First-principles data

Calculations on the reaction Ti(N(CH3)2)(NH3)* → Ti(N(CH3)2)* + NH3* on N/Ti-terminated TiN(100) with harmonic transition-state theory on r2SCAN+rVV10//rev-vdW-DF2 (remark: the same calculation in rev-vdW-DF2 missed its lab check on barriers) yield a log10 kf(200 °C) in s⁻¹ of 3.8, a log10 kf(300 °C) in s⁻¹ of 5.4, a log10 kf(400 °C) in s⁻¹ of 6.6 and a 300 °C reverse rate constant per site at unit coverages, log10(k/s⁻¹) of 7.4. Calculations on the reaction Zn(C2H5)(hfac)* → Zn(hfac)* + C2H5* on Cu(111) (hfac: hexafluoroacetylacetonate) with rev-vdW-DF2 (remark: this method puts whole depositions too far uphill) yield an energy change of the surface reaction, each species adsorbed on its own of 0.05 eV. Calculations on zinc-blende InP with DFT (r2SCAN) yield a maximum phonon frequency (216-site supercell, no LO-TO splitting) of 341 cm^-1. Calculations on an epitaxial Ti film lattice-matched in plane to the bare TiC(100) substrate with r2SCAN+rVV10 yield a film strain from lattice misfit, fcc (100) at the same volume per atom as the unstrained state (positive for tension) of 5.5 %. With HSE06-D3(BJ)//r2SCAN+rVV10, we obtain for the reaction N-H* + WCl5 → N-WCl4* + HCl at a full inhibitor layer of acetic acid (bound by AcOH + NH2* → C2H3O2* + NH3; 4.3 per nm²) on amorphous Si3N4, surface groups: 4.3 NH2/nm² + 4.3 NH/nm² (simulation cell cross-section 1.16 nm²) (remark: not checked against measurements; its edge-sharing tetrahedra may be unusually reactive; one patch of a glass that a learned potential made; the slab has a lower form) a transition-state energy relative to the separated reactants of 0.55 eV, an activation barrier from the adsorbed state of 1.60 eV, a transition-state energy difference between the inhibited and uninhibited surfaces (inhibited − uninhibited, each at its best site) of 2.32 eV, an E(adsorbed products) − E(separated reactants) of -0.92 eV and a reaction energy to the fully separated products, referenced to the separated reactants of -0.36 eV. Calculations on gaseous ZnCl2(NH2Me) with PBE0-D3(BJ) yield a coordination bond length Zn-Cl, central atom to ligand of 2.129 angstrom, a coordination bond length Zn-N, central atom to ligand of 2.100 angstrom, an IAO atomic charge at the Zn centre of 1.37 e and a QTAIM charge on the central Zn of 1.13 e. With transition-state theory on HSE06-D3(BJ)//r2SCAN+rVV10 with a ωB97M-V cluster correction, we obtain for the reaction PH3(g) → PH2* + H* (dissociative adsorption; PH2 goes to the Ge atom and H to the Sn atom) at the two atoms of one dimer (bare Ge and bare Sn) on H/Ge(001)-(2×1), H-covered everywhere but the reaction site (periodic surface cell, 2.56 nm²) (remark: r2SCAN+rVV10 missed its lab check on barriers) a log10(rate/s⁻¹) per free site from the gas at 1 Torr, 300 °C of -0.9, a log10(rate/s⁻¹) per free site from the gas at 1 Torr, 400 °C of -0.4, a log10(rate/s⁻¹) per free site from the gas at 1 Torr, 500 °C of -0.1, a log₁₀ of the first-order rate constant for reaction from the adsorbed state, in s⁻¹, at 300 °C of 1.1, a log₁₀ of the first-order rate constant for reaction from the adsorbed state, in s⁻¹, at 400 °C of 2.7 and a log₁₀ of the first-order rate constant for reaction from the adsorbed state, in s⁻¹, at 500 °C of 4.0. With scalar-relativistic MP2, we obtain for a free pair of neutral technetium and lead atoms (pair energy minus the sum of the isolated-atom energies, lowest state found) (remark: not checked against measurements; lacks spin-orbit coupling, which matters here; less sure, as one determinant describes the pair poorly) an E_int at R = 1.5 Å of 37.14 eV and an E_int at R = 2 Å of 2.079 eV.